Formula; Case; Method; Remark; Result
uncoated rutile-phase TiO2(110); ordered monolayer of the sulfonic acid C12H26O3S (R-SO3H → RSO3* + H*, R = dodecyl, H* on a surface anion); optB88-vdW on rev-vdW-DF2 geometries; "not checked against measurements; sensitive to the slab's thickness; a small difference, which magnifies errors"; incremental reaction energy per added molecule (2.61 → 3.49 nm⁻², negative if exothermic) -2.9 eV
Si2N2O on (001) silicon; "N atom (bonded to 1 H at 1.02 Å and 2 Si at 1.75 Å; 4.6 Å from the defect's centre; 4.6 Å into the amorphous Si2N2O from the other interface) at an O vacancy (charge 0; 2.8 Å into the amorphous Si2N2O from the interface) in a stack"; HSE; one small model of the interface; ground-state N partial charge from intrinsic atomic orbitals -1.02 e